Computed values

Within r²SCAN, La2Mg2Ru in I4/mmm is found to have a reflectance (450 nm) of 58 %, a reflectance (550 nm) of 61 %, a reflectance (633 nm) of 61 % and a reflectance (650 nm) of 62 %.

Within r²SCAN, ScHf4Al in C2/m is found to have a formation energy of -0.1 eV/atom.

EuO2 in C2/m was studied in r²SCAN shifted to the HSE06 gap, where its refractive index at long wavelengths equals 2.03, its electronic permittivity equals 4.13, its refractive index at 589 nm equals 2.10, its birefringence at long wavelengths equals 0.114, its birefringence at 589 nm equals 0.133 and its Abbe number equals 17.

Within r²SCAN+rVV10, C10H12MnO4P in P-1 is found to have a volume of 10 Å³/atom.

Within r²SCAN, CaNiIn in Pnma is found to have a unscreened plasma energy of free electrons of 3.55 eV, a least unscreened plasma energy over polarisations of 3.38 eV, a lowest plasmon of 11.58 eV, a plasmonic quality −ε1/ε2 at 633 nm of 0.19, a sunlight absorbed by an opaque piece of 40 % and a daylight through a 10 nm film of 33 %.

Within r²SCAN, ScNi6Ga6 in Immm is found to have a resistivity times mean free path along worst axis of 23.6 ×10⁻¹⁶ Ω m² and a spin polarisation of current of 5 %.

Within r²SCAN, CoPd9Cu2 in P4/mmm is found to have a plasma frequency of 5.67 eV, a rms Fermi velocity of 4.36 ×10⁵ m/s, a resistivity times mean free path of 8.43 ×10⁻¹⁶ Ω m², a lowest plasma frequency of 5.37 eV, a highest plasma frequency of 5.82 eV and a resistivity times mean free path along best axis of 8.17 ×10⁻¹⁶ Ω m².

VMnRu4Si2 in R-3m was studied in r²SCAN, where its net magnetic moment equals 0.5 μB/atom.

Within r²SCAN, Nb2Zn3Ga3 in Pmmm is found to have a plasma frequency of 5.13 eV, a rms Fermi velocity of 7.07 ×10⁵ m/s, a resistivity times mean free path of 14.9 ×10⁻¹⁶ Ω m², a lowest plasma frequency of 5.02 eV, a highest plasma frequency of 5.32 eV and a resistivity times mean free path along best axis of 14.2 ×10⁻¹⁶ Ω m².

Within r²SCAN, MnPdPtO6 in P-31c is found to have a sizes of spin moments (with spin-orbit coupling, Mn) of 2.45 μB.

Cm2GeMoO8 in I-4 was studied in r²SCAN shifted to the HSE06 gap, where its refractive index at long wavelengths equals 2.14, its electronic permittivity equals 4.60, its refractive index at 589 nm equals 2.21, its birefringence at long wavelengths equals 0.082, its birefringence at 589 nm equals 0.096 and its Abbe number equals 24.

Within r²SCAN+rVV10, RaIF in P4/nmm is found to have an elastic constant (C11) of 59.6 GPa, an elastic constant (C12) of 25.4 GPa, an elastic constant (C13) of 27.2 GPa, an elastic constant (C33) of 40.9 GPa, an elastic constant (C44) of 19.2 GPa and an elastic constant (C66) of 25.1 GPa.